Task: estimate the rev-vdW-DF2//r²SCAN+rVV10 result for the reaction Ta(NMe2)5 → Ta(NMe2)4* + NMe2* (Ta(NMe2)5 = pentakis(dimethylamido)tantalum) at a full inhibitor layer of aniline (bound by aniline → C6H6N* + ½ H2; 2.0 per nm²), less one molecule per cell, on bare W(110) (1.48 nm² cell) (remark: not checked against measurements; a product has no bond to the surface, and might desorb).
Answer: reaction energy (from the separated reactants to the adsorbed products) -1.07 eV

Q: What does r²SCAN on r²SCAN+rVV10 geometries give for 2H-WS2 (P63/mmc) with a substitutional P_S density of 5.7×10²⁰ cm⁻³ (1.56% of the S sublattice) (bulk layered crystal, periodic array of neutral dopants, at the undoped r2SCAN+rVV10 lattice, no spin-orbit coupling) (remark: not checked against measurements)?
A: The shift of the valence band edge on doping (aligned at the host's cores) is 0.072 eV, the spectral weight kept by the valence band edge is 96 %, the share of the valence band edge on P is 2.4 %, the shift of the conduction band edge on doping (aligned at the host's cores) is 0.021 eV, the spectral weight kept by the conduction band edge is 98 % and the share of the conduction band edge on P is 0.2 %.

Task: estimate the HSE06 on r²SCAN geometries result for an O atom (bonded to 3 Ga; 1.89 Å from the defect) at an O vacancy (charge 0; the missing O was bonded to 3 Ga; nearest metals Ga at 1.3 Å, Ga at 1.8 Å, Ga at 1.9 Å, Ga at 3.2 Å and Ga at 3.4 Å) in amorphous Ga2O3 (remark: such values missed their lab check; a learned potential made the glass; includes a lasting rearrangement of the glass).
Answer: quadrupole coupling C_Q of ¹⁷O 4.69 MHz

Task: estimate the r²SCAN+rVV10//rev-vdW-DF2 result for decomposition of adsorbed Mo(CO)5 to adsorbed Mo(CO)4 and adsorbed CO on the Mo(111) surface (remark: this method puts whole depositions too far uphill).
Answer: reaction energy (each species adsorbed separately) -1.00 eV

Q: What does HSE06 give for a Ga vacancy with added 3 H near the interface of amorphous HfO2 on amorphous InGa3Zn2O8 (3.0 Å into the amorphous InGa3Zn2O8 from interface 1) (remark: one site in one model)?
A: The net spin moment (charge state +2) is 0.00 μB.

Q: What does CCSD(T)//ωB97X-D3(BJ) give for the gas-phase dissociative ionization e⁻ + CH2NHMe → CH3NHCH + H⁺ + 2 e⁻ (parent molecule: methylaminomethyl radical) (remark: not checked against measurements)?
A: The thermochemical threshold energy at 0 K is 16.56 eV.

Task: estimate the r²SCAN on r²SCAN+rVV10 geometries result for an F atom (bonded to C; F-C 1.35 Å; one of 3 alike) of gaseous hexafluoroacetylacetone (enol) (Hhfac) (isolated molecule).
Answer: Bader charge of F (ground state) -0.65 e and Bader charge of F (with the core hole, counting its charge) 0.08 e

Q: What does optB88-vdW//r²SCAN+rVV10 give for the reaction BuSH → SBu* + H* (by S-H scission; BuSH = butanethiol) on amorphous WO3 with 4.1 OH/nm² (model of the native oxide on W) (1.46 nm² cell) (remark: r2SCAN+rVV10 missed its lab check on barriers; one patch of a glass that a learned potential made)?
A: The activation barrier (from the adsorbed state) is 1.23 eV and the transition-state energy (relative to the separated reactants) is 0.21 eV.

Task: estimate the transition-state theory on r²SCAN+rVV10 result for the reaction [C6H13S]* + Ru(EtCp)2 → EtCp* + [C6H13S]Ru(EtCp) (Ru(EtCp)2 = bis(ethylcyclopentadienyl)ruthenium) at a full inhibitor layer of hexanethiol (bound by HexSH → C6H13S* + ½ H2; 5.7 per nm²) on clean ruthenium (0001) surface (1.57 nm² cell, gas at 10 Pa) (remark: not checked against measurements; an inhibitor lifts off the surface, over an unknown barrier; from a constrained structure, not a true saddle; the final products' energy is unknown; with estimated vibrations).
Answer: log10 of the net rate per site in s⁻¹, ignoring competing reactions (150 °C) -75.1, log10 of the net rate per site in s⁻¹, ignoring competing reactions (250 °C) -61.1 and log10 of the net rate per site in s⁻¹, ignoring competing reactions (350 °C) -51.5

Task: estimate the rev-vdW-DF2 with HSE06 band edges result for substitutional S on the Ge site in zinc-blende GeSi (with the pure elements as reservoirs) (remark: not checked against measurements).
Answer: formation energy with Fermi level in mid gap 1.38 eV and most stable charge with Fermi level in mid gap 1 e

Task: estimate the r²SCAN + dilute-defect thermodynamics result for Ni5Al3 (space group Cmmm) (0.2 at.% excess Ni, with the a axis shorter than b) (remark: this method missed its lab check on diffusion in compounds; a lower path may exist; a lower form of the defect may exist).
Answer: effective activation energy at 300 °C of diffusion by the Ni antisite-vacancy pair, formation plus migration (along a) 3.39 eV

Task: estimate the transition-state theory on HSE06-D3(BJ)//r²SCAN+rVV10 result for the reaction H2(g) + Cl* → H* + HCl(g) (exchange with a surface group; the two bonds swap partners) at a surface Ge atom on Cl-covered Ge(110) (1.36 nm² cell) (remark: not checked against measurements; a higher saddle may lie on the way; includes the strain of a crowded layer).
Answer: log10 of the rate of crossing the barrier in s⁻¹ (from the gas at 1 Torr, per free site, 300 °C) -11.8, log10 of the rate of crossing the barrier in s⁻¹ (from the gas at 1 Torr, per free site, 400 °C) -9.4 and log10 of the rate of crossing the barrier in s⁻¹ (from the gas at 1 Torr, per free site, 500 °C) -7.7

Q: What does rev-vdW-DF2//r²SCAN+rVV10 give for aniline adsorbed on bare Cu2O(111) (coverage 0.81 per nm², intact)?
A: The adsorption energy (negative if bound) is -1.56 eV.

Task: estimate the HSE06 result for the complex formed by a Cu interstitial and substitutional N on the O site in α-quartz silica (space group P3221) (charge +2, spin 1, about C1 symmetry, nucleus: O with 2 Si at 1.64 to 1.66 Å, 2.52 Å from the atom with the most spin).
Answer: principal ¹⁷O hyperfine value (smallest in size) -8.86 MHz, principal ¹⁷O hyperfine value (middle in size) -10.7 MHz, principal ¹⁷O hyperfine value (largest in size) -21.8 MHz and core-polarization part of the isotropic ¹⁷O hyperfine coupling 3.61 MHz

Q: What does HSE06 (partly with r²SCAN force constants) + T-matrix and Boltzmann transport give for substitutional Sn on the Zr site in monoclinic zirconia (space group P21/c) (neutral, averaged over directions) (remark: the same calculation in r2SCAN missed its lab check; the host's anharmonic force constants fit less well than usual)?
A: The threshold defect concentration (lowering the lattice thermal conductivity at 300 K by 10%) is 1.2e+20 cm⁻³.

Q: What does r²SCAN give for a Ga atom (neighbours O at 1.80, 1.83 and 1.84 Å; nearest metal Ga at 2.60 Å; 1.94 Å from the defect) at an O vacancy (charge +1; the missing O was bonded to 3 Ga; nearest metals Ga at 1.6 Å, Ga at 1.9 Å, Ga at 2.7 Å, Zn at 3.2 Å and Zn at 3.2 Å) in amorphous gallium-zinc oxide (1:1 Ga:Zn) (remark: a learned potential made the glass; this form is never the stable one in HSE06)?
A: The net s spin on the atom (in its PAW sphere) is 0.038 electrons, the net p spin on the atom (in its PAW sphere) is 0.080 electrons and the net d spin on the atom (in its PAW sphere) is 0.017 electrons.

Task: estimate the r²SCAN result for the hcp Ru(0001) / Ta-terminated CuAl2-type Ta2Si(110) junction (listed from the bottom up, matched at 13:4 surface cells, strained by up to 1.8%, each crystal's close-packed rows turned from the last one's by 15°) (remark: an idealized interface; a lower structure may exist).
Answer: net Bader charge per area of the lower Ru -6.7 e/nm² and net Bader charge per area of the upper Ta2Si 6.7 e/nm²

Task: estimate the ωB97M-V//ωB97X-D3(BJ) result for In(CH3)3 + HCOOH → In(HCOO)(CH3)2 + CH4 (gas-phase protonolysis).
Answer: Eckart tunneling factor at the highest transition state (100 °C) 1, Eckart tunneling factor at the highest transition state (200 °C) 1, Eckart tunneling factor at the highest transition state (300 °C) 1 and Eckart tunneling factor at the highest transition state (400 °C) 1

Q: What does r²SCAN+rVV10 give for Cl2 adsorbate on the clean (111) surface of rhodium (coverage 1.01 per nm², reacted: split into 2 × Cl (on Rh), 1 Cl-Cl bond opened)?
A: The shortest bond from adsorbate Cl to surface Rh is 2.41 Å.

Task: estimate the binary-encounter-Bethe (BEB) theory on Hartree-Fock orbitals with an ωB97M-V threshold result for gaseous ScH(NHMe)2 (name: hydridobis(methylamido)scandium) (remark: not checked against measurements; Hartree-Fock's electronic state may differ from DFT's).
Answer: electron-impact ionization rate coefficient (Maxwellian electrons, kT = 2 eV) 5.8e-16 m³/s, electron-impact ionization rate coefficient (Maxwellian electrons, kT = 3 eV) 4e-15 m³/s, electron-impact ionization rate coefficient (Maxwellian electrons, kT = 5 eV) 2.3e-14 m³/s and electron-impact ionization rate coefficient (Maxwellian electrons, kT = 10 eV) 1.1e-13 m³/s

Task: estimate the rev-vdW-DF2 result for the band of the Mo-O stretch of O bonded to two Al and Mo (mixed with the skeletal bend at Al bonded to six O; one mode per cell) at the reacting site after the step O-H* + MoOCl4 → O-MoOCl3* + HCl on hydroxylated (0001) surface of α-Al2O3 at a bridging OH coverage of 15.3 nm⁻² (1.4 nm² cell) (remark: such values missed their lab check in r2SCAN+rVV10; the product may have lower forms; less sure, as it couples to atoms that were held).
Answer: harmonic wavenumber 725 cm-1

Q: What does PBEsol + Boltzmann transport with a constant mean free path give for CoIn3 (space group P42/mnm) (r2SCAN structure) (remark: not checked against measurements)?
A: The transverse orbital magnetoresistance Δρ/ρ (averaged over three axes, with field times mean free path at 100 T nm) is 2.5 %, the transverse orbital magnetoresistance Δρ/ρ (averaged over three axes, with field times mean free path at 1000 T nm) is 78 %, the longitudinal orbital magnetoresistance Δρ/ρ (averaged over three axes, with field times mean free path at 100 T nm) is 1.8 % and the longitudinal orbital magnetoresistance Δρ/ρ (averaged over three axes, with field times mean free path at 1000 T nm) is 41 %.

Q: What does PBEsol give for Cl_i at the pure edge dislocation, b = (1/2)⟨110⟩, in copper (Cu) (space group Fm-3m) (Burgers vector 1/2⟨110⟩, line along ⟨112⟩, glide plane (111), one defect per 8.7 Å of line)?
A: The distance from Cl to its nearest atom (at the core) is 2.21 Å, the Löwdin charge of Cl (at the core) is -0.33 e, the distance of its best site from the core's centre is 1.3 Å and the excess Voronoi volume of its best site in the clean core is 3.1 %.

Q: What does LDA give for a rutile-type TiO2–GeO2 superlattice with (100) interfaces (2 and 1 cation planes in turn, stress-free, space group Pnnm, the ideal rutile cell's axes) (remark: the same calculation in PBEsol on the r2SCAN+rVV10 structure missed its lab check)?
A: The optical permittivity along a is 5.91, the optical permittivity along b is 5.94 and the optical permittivity along c is 7.48.